When CdCuO2 (space group #115) is calculated with PBEsol, the density of states within about 0.2 eV of the Fermi level is 0.246 states/eV per atom, the mean Fermi velocity is 4.798 10⁵ m/s, the shear modulus (Hill average) is 30.91 GPa, the Young's modulus (Hill average) is 85.94 GPa, the elastic constant C11 is 261.0 GPa and the elastic constant C12 is 213.1 GPa.
When Nb2Se3 (space group #11) (-1.5% biaxial strain in the (001) plane) is calculated with SCAN, the density of states within about 0.2 eV of the Fermi level is 0.456 states/eV per atom.
When In2GaAsBi2 (space group #156) (at 2 GPa) is calculated with PW91, the density of states within about 0.2 eV of the Fermi level is 0.080 states/eV per atom.
We ran rSCAN on zincblende SnGe and found that its density of states within about 0.2 eV of the Fermi level is 0.025 states/eV per atom.